DFT results

When the etch step (*O)2SiF2 + CF2(g) → (*O)SiF2-CF2-*O (CF2 inserting into the Si-O back bond) on low-quartz SiO2 (0001) surface capped with F at 9.7 atoms per nm² (1.44 nm² surface cell) is calculated with r²SCAN+rVV10, the barrier ZPE correction (referenced to the adsorbed initial state) is 0.04 eV, the vibrational zero-point correction to the saddle-point energy relative to the infinitely separated reactants is 0.07 eV, the vibrational zero-point correction to ΔE_ads of the unreacted molecule is 0.03 eV and the change in zero-point energy from the separated reactants to the product is 0.12 eV.

When the etch step (*Ge)2(*GeCl)SiCl → the surface without it + SiCl2(g) (SiCl2 leaving, with its neighbour's Cl) on Si0.5Ge0.5(100)-2×1 with one Cl saturating the dangling bond of each dimer atom (at the Si that starts bonded to Cl at 2.04, Ge at 2.38, Ge at 2.39 and Ge at 2.46 Å, whose 2.39 Å bond breaks, whose 2.38 Å bond breaks, whose 2.46 Å bond breaks, 1.22 nm² cell) is calculated with r²SCAN+rVV10 (remark: one random arrangement of the alloy), the zero-point correction to the activation barrier is -0.07 eV.

When the reaction H2O(g) → OH* + H* (dissociative adsorption) at two bonded surface atoms (bare Si and bare Si) on otherwise H-covered Si(110) (1.25 nm² cell) is calculated with r²SCAN+rVV10, the zero-point vibrational contribution to the activation energy out of the adsorbed precursor state is -0.15 eV, the ZPE contribution to the saddle-point energy relative to the separated reactants is -0.04 eV, the zero-point vibrational contribution to ΔE_ads in the pre-reaction state is 0.11 eV and the zero-point vibrational energy (ZPVE) correction to the reaction energy of the product relative to the separated reactants is 0.02 eV.